{"compound": "a-HfO2 with a surface OH coverage of 6.7 per nm²", "system": "reaction C3H9OSi* + H2 → C3H10OSi + H* at a full inhibitor layer of (dimethylamino)trimethylsilane (bound by SiMe3(NMe2) + H* → SiC3H9* + C2H7N; 2.5 per nm²), 1.19 nm² of surface per supercell", "method": "r2SCAN+rVV10", "remark": "one patch of a glass that a learned potential made", "length of the new H-Hf bond in the product [Å]": 1.92}
{"compound": "non-crystalline InGaZnO4 formed by cooling at 270 kelvin per picosecond", "system": "O atom (bonded to 2 In and 1 Ga; 3.56 Å from the defect) at interstitial H (charge -1; as H on metal; nearest metals Zn at 1.6 Å, In at 1.8 Å, Ga at 2.5 Å, Zn at 3.0 Å and In at 3.2 Å)", "method": "HSE06 on r2SCAN geometries", "remark": "such values missed their lab check; a learned potential made the glass; usually not the lowest form at this charge", "quadrupole coupling C_Q of ¹⁷O [MHz]": 4.31}
{"compound": "α-cristobalite SiO2(101) surface with 4.9 single silanol groups per nm²", "system": "Si atom (in Cl4Si2; bonded to 3 Cl and Si) of the adsorbed product of the step O-Si(SiCl3)Cl2* + H → O-Si(SiCl3)Cl* + HCl (earlier: Si2Cl6 binds at O-H and loses Cl as HCl; SiCl3 = trichlorosilyl), coverage 0.61 × 10¹⁴ cm⁻²", "method": "r2SCAN on r2SCAN+rVV10 geometries", "remark": "the product may have lower forms", "Bader charge of Si (ground state) [e]": 2.06, "Bader charge of Si (with the core hole, counting its charge) [e]": 1.38, "adsorbate's gain of Bader electrons with the core hole (which overstates the charge transfer)": 0.10}
{"compound": "bare Ru(0001)", "system": "reaction Hf(NMe2)4 → C8H23HfN4* + H* (by C-H scission; Hf(NMe2)4 = tetrakis(dimethylamido)hafnium) at a full inhibitor layer of butylamine (bound by BuNH2 → C4H10N* + ½ H2; 2.5 per nm²), less one molecule per cell,, 1.57 nm² cell", "method": "r2SCAN+rVV10", "reacting C-H distance at the transition state [Å]": 1.50, "reacting H-Ru distance at the transition state [Å]": 1.65, "reacting C-Ru distance at the transition state [Å]": 2.26}
{"compound": "Si(110) surface covered with adsorbed hydrogen", "system": "reaction SiCl2(g) + H* → SiHCl2* (insertion in a surface bond) at a surface Si atom, slab model with a 1.25 nm² lateral cell", "method": "r2SCAN+rVV10", "length of the new Si-Si bond in the product [Å]": 2.37, "length of the new Si-H bond in the product [Å]": 1.48}
{"compound": "complex formation in water (C6H5NO2 + [MoO4]²⁻ → [MoO3(C6H4NO2)(OH)]²⁻)", "system": "ligand, in any protonation state: picolinate", "method": "r2SCAN-D4/SMD//B3LYP-D4 with no outer waters", "remark": "not checked against measurements, and ωB97M-V/SMD's mean absolute error on binding constants is 8.1 log units", "log10 of the equilibrium constant at 25 °C": -1.9}
{"compound": "amorphous Al2O3 with 7.2 OH per nm²", "system": "reaction [C2H3O2]* + Ru(EtCp)2 → EtCp* + [C2H3O2]Ru(EtCp)* (Ru(EtCp)2 = bis(ethylcyclopentadienyl)ruthenium) at a full inhibitor layer of acetic acid (bound by AcOH + OH* → C2H3O2* + H2O; 5.4 per nm²), 1.11 nm² cell", "method": "HSE06-D3(BJ)//r2SCAN+rVV10", "remark": "not checked against measurements; from a constrained structure, not a true saddle; one patch of a glass that a learned potential made; the reference layer relaxed to a lower form; the slab has a lower form", "transition-state energy (relative to the separated reactants) [eV]": 4.69}
{"compound": "decomposition of surface-bound CH3NH2 to CH3* and NH2* on Ru/Si-terminated CsCl-type RuSi (110)", "method": "rev-vdW-DF2", "remark": "not checked against measurements", "reaction energy (each species adsorbed separately) [eV]": 0.44}
{"compound": "Si(CH3)2(OH) adsorbed on the Mo (110) facet", "method": "rev-vdW-DF2", "net Bader charge on the adsorbate [e]": -0.34, "work function change on adsorption (one adsorbate per 1.12 nm²) [eV]": -0.71, "highest harmonic wavenumber of the adsorbate [cm-1]": 3614}